{"formula": "reaction H2O2 + AlCl2(AsH2)(H2O) → H2O + AlCl2(OAsH2)(H2O) in aqueous solution", "case": "solutes in molecular (undissociated) form, 1 M in pure water, implicit solvation only", "xc": "ωB97M-V/SMD//B3LYP-D4", "remark": "checked against only a few measurements", "Gibbs free energy of reaction at 25 °C [kJ mol⁻¹]": -397.5, "electronic reaction energy [kJ mol⁻¹]": -410.5}
{"formula": "the aqueous reaction HF + SiF3(OGa(OH)2(H2O)) → SiF4 + Ga(OH)3(H2O)", "case": "undissociated molecules at 1 mol/L in pure water, no explicit solvent", "xc": "ωB97M-V/C-PCM//B3LYP-D4", "remark": "checked against only a few measurements", "Gibbs free energy of reaction at 25 °C [kJ mol⁻¹]": 11.6}
{"formula": "reaction H2O + W(O)2(OH)(NHW(O)2(OH)) → W(O)2(OH)(NH2) + W(O)2(OH)2 in aqueous solution", "case": "solutes in molecular (undissociated) form, 1 M in pure water, implicit solvation only", "xc": "DLPNO-CCSD(T)/CBS//B3LYP-D4 plus ωB97M-V/SMD solvation", "remark": "checked against only a few measurements", "Gibbs free energy of reaction at 25 °C [kJ mol⁻¹]": -55.1}
{"formula": "reaction H2O2 + Si(OH)3(SiH2PH2) → H2O + Si(OH)3(OSiH2PH2) in aqueous solution", "case": "solutes in molecular (undissociated) form, 1 M in pure water, implicit solvation only", "xc": "DLPNO-CCSD(T)/CBS//B3LYP-D4 plus ωB97M-V/SMD solvation", "remark": "checked against only a few measurements", "Gibbs free energy of reaction at 25 °C [kJ mol⁻¹]": -559.4}
{"formula": "the aqueous reaction HF + H12Si6 (SMILES [SiH2]1[SiH2][SiH2][SiH2][SiH2][SiH2]1) → SiH2F(SiH2SiH2SiH2SiH2SiH3)", "case": "undissociated molecules at 1 mol/L in pure water, no explicit solvent", "xc": "r²SCAN-D4/SMD//B3LYP-D4", "remark": "checked against only a few measurements; the continuum hydrates HF too weakly", "Gibbs free energy of reaction at 25 °C [kJ mol⁻¹]": -65.0}